compound & symmetry & system & theory & remark & energy per unit cross-sectional area to cleave into two relaxed surfaces [J/m²] \\
\hline
hexagonal Ru & P6$_{3}$/mmc, #194 & cleavage through a sheet of W on Ru sites in the (0001) plane, 3.95 W per nm² or 1 per 4 primitive cells of the plane, neutral cell, cut between atomic planes 2.13 Å apart & r²SCAN & not checked against measurements & 5.86 \\
cubic Mo & Im$\bar{3}$m, #229 & cleavage through a sheet of In on Mo sites in the (100) plane, 2.52 In per nm² or 1 per 4 primitive cells of the plane, neutral cell, cut between atomic planes 1.58 Å apart & RPBE on rescaled r²SCAN geometries & not checked against measurements; may be of another magnetic state & 4.79 \\